HSE06 predicts that Mn4STe3 [R3m] (remark: not the ground state) has a largest atomic spin magnetic moment of 4.680 Bohr magnetons.